Calculated properties

Formula  Symmetry  System  Method  Remark  Result
beta-Ga2O3  C2/m  Mg on Ga's site, on the Ga site with 6 O neighbours at a mean 2.00 Å, net spin 2 μB at charge +1 and 1 μB at charge 0, in a metastable form at charge 0  HISS  this method missed its lab check  transition level above valence band (+1/0) 1.04 eV; transition level below conduction band (+1/0) 4.35 eV
low quartz (O2Si)  -  (O_i + O_i) complex, lowest formation energy configuration for each q  DD-r²SCAN  not checked against measurements  transition level above valence band (-1/-2) 7.02 eV; pressure coefficient of the transition level's height above the valence band (-1/-2) -33 meV/GPa; pressure coefficient of the transition level's depth below the conduction band (-1/-2) 162 meV/GPa
zinc-blende GaSb  F-43m  Hf on Ga's site  G0W0@r²SCAN + r²SCAN+rVV10 relaxation energies  an unsure finite-size correction; spin-orbit coupling matters here, and is left out; less sure for a partly filled d or f shell; a charge may not be stable; not converged with the cell's size; not checked against measurements  transition level above valence band (+1/0) 0.89 eV
diamond cubic Si  Fd-3m  N on Si's site, net spin 1 μB at charge 0 and 0 μB at charge -1  DD-r²SCAN  -  transition level above valence band (0/-1) 0.93 eV; transition level below conduction band (0/-1) 0.21 eV
a vacancy of Se in free-standing monolayer 1T-HfSe2  -  -  r²SCAN+rVV10+SOC  a shallow level, mostly set by the cell's size; depends on the cell's size; such values missed their lab check  transition level above valence band (+2/+1) 0.30 eV; transition level below conduction band (+2/+1) 0.49 eV; transition level relative to the vacuum level (+2/+1) -5.42 eV; transition level above valence band (+1/0) 0.60 eV; transition level below conduction band (+1/0) 0.19 eV; transition level relative to the vacuum level (+1/0) -5.12 eV
cubic MgO  Fm-3m  Au_Mg center  DD-RSH-CAM  spin-orbit coupling matters here, and is left out; less sure for a partly filled d or f shell; a charge may not be stable; the host's gap may be too wide; this method missed its lab check  transition level above valence band (-2/-3) 8.40 eV; transition level below conduction band (-2/-3) 0.13 eV
Sn_Te defect in a free-standing 2H-MoTe2 monolayer  -  -  HSE06 hybrid DFT  a charge is only barely stable; such values missed their lab check  transition level above valence band (+1/0) 0.08 eV; transition level below conduction band (+1/0) 1.49 eV; transition level relative to the vacuum level (+1/0) -5.14 eV
beta-N4Si3  P63/m  Ta_i center  r²SCAN with HSE06 band edges  a lower state may be missing; spin-orbit coupling matters here, and is left out; less sure for a partly filled d or f shell; the host's gap may be too narrow  transition level above valence band (+2/+1) 3.13 eV; transition level below conduction band (+2/+1) 2.64 eV; transition level above valence band (+1/0) 3.70 eV; transition level below conduction band (+1/0) 2.07 eV; transition level above valence band (0/-1) 5.19 eV; transition level below conduction band (0/-1) 0.58 eV